Computed values

| Formula | System | Theory | Remark | Result |
|---|---|---|---|---|
| InGaZnO4 (amorphous, bare surface) | surface Ga atom (bonded to 3 O, and to Cl of the adsorbate; 1.2 Å below the adsorbate-free surface's top heavy atom) beside intact adsorbed TaCl5, coverage = 0.86/nm2 | PBEsol ΔSCF on r2SCAN+rVV10 geometries | its lab check passed, but had no case like this; one small patch, and a learned potential made the glass; partly dissociated, with a bond stretched by over 18%; a bond of the surface opens | XPS chemical shift of Ga 2p3/2 from the substrate component 0.94 eV |
| α-cristobalite SiO2(101) with 4.9 single silanols per nm² | Ga atom (in Cl3GaHHfO2; bonded to 2 O, and to 2 O of the surface) of the adsorbed product of the step Ga-O-H* + HfCl4 → Ga-O-HfCl3* + HCl (earlier: GaMe3 binds at O-H and loses Me as CH4, then H2O replaces the grafted group's Me with OH, releasing CH4 (twice)), coverage 0.61 per nm² | PBEsol ΔSCF on r2SCAN+rVV10 geometries | not checked against measurements; the product may have lower forms | Ga 2p3/2 BE shift vs. Ga with 3 C neighbors in gaseous Me3Ga 0.72 eV |
| clean (10-10)-oriented GaN surface | surface Ga atom (bonded to 3 N, and to N of the adsorbate; 0.1 Å below the adsorbate-free surface's top heavy atom) beside reacted SiMe3(NMe2) (split into C4H12NSi (on Ga and N) and CH3 (on Ga)), coverage = 1.01/nm2 | HSE06 ΔSCF on r2SCAN+rVV10 geometries | its lab check passed, but had no case like this; other products may be lower | XPS chemical shift of Ga 2p3/2 from the substrate component 0.19 eV |
| hydroxylated α-Al2O3(0001), with 15.3 bridging OH per nm² | Ga atom (bonded to C, and to O of the surface) of intact adsorbed GaMe, coverage 0.73 per nm² | r2SCAN ΔSCF on r2SCAN+rVV10 geometries | not checked against measurements | core-level Ga 2p3/2 binding-energy shift (relative to Ga bonded to C in gaseous GaMe) -2.77 eV; initial-state part of the Ga 2p3/2 shift (relative to Ga bonded to C in gaseous GaMe) -1.21 eV; final-state (screening) part of the Ga 2p3/2 shift (relative to Ga bonded to C in gaseous GaMe) -1.56 eV |